Computed values

## hafnium(IV) selenide, ultrathin sheet, +4% biaxial strain in its plane
HSE06 results
valence band maximum below the vacuum level: 6.36 eV

## tetragonal nickelous fluoride (space group P4₂/mnm), on the lattice of VF2
r2SCAN results
maximum local spin moment: 1.808 μ_B
experiment: unstrained NiF2 (rutile, P42/mnm): ordered moment 2 μB (for Ni)

## tetragonal Sr₂ZrSnO₆ (space group P4/mcc)
r2SCAN results
ΔH_f: -3.04 eV/atom

## LiNbNCl (space group P-6m2), +2.4% biaxial strain in the (0001) plane
PBE+D3(BJ) results
strain perpendicular to the (0001) plane: -0.503 %